First-principles data

HSE gives triclinic TiAgF6 [No. 2] (+1% biaxial strain parallel to (001)) (remark: without LO-TO splitting) a top optical phonon of 658 cm-1.

MACE-MPA-0 (machine-learned potential) gives tetragonal Ag2PbSiTe4 [No. 121] (constrained to the Ag2CdSiTe4 lattice) (remark: without LO-TO splitting) a top optical phonon of 325 cm-1.